Simulation summary

With r2SCAN+rVV10, we obtain for a near-interface O dangling bond bonded to two Hf for a-HfO₂ on 1L-WS₂ (within non-crystalline HfO₂, 1.5 Å from interface no. 2) (remark: one site in one model; one charge is only metastable; the same calculation in HSE06 missed its lab check) a thermodynamic charge transition level ε(0/-1) relative to the valence band maximum of monolayer WS₂ of -0.15 eV.